corundum (aluminum oxide), Hᵢ-C_Al pair, charge 0, atom: Al with 6 O at 1.77 to 2.23 Å, 2.7 Å from the defect / PBEsol ΔSCF on r2SCAN geometries (remark: such values missed their lab check, which had only other elements) / core-level Al 2p binding-energy shift (relative to the perfect crystal): 0.00 eV
2H-aluminum nitride, Cᵢ, charge -2, atom: Al with 1 C at 1.80 Å and 3 N at 1.89 to 1.92 Å, 1.8 Å from the defect / r2SCAN ΔSCF (remark: such values missed their lab check, which had only other elements) / core-level Al 2p binding-energy shift (relative to the perfect crystal): -2.27 eV / initial-state part of the Al 2p shift (relative to the perfect crystal): -2.07 eV / final-state (screening) part of the Al 2p shift (relative to the perfect crystal): -0.20 eV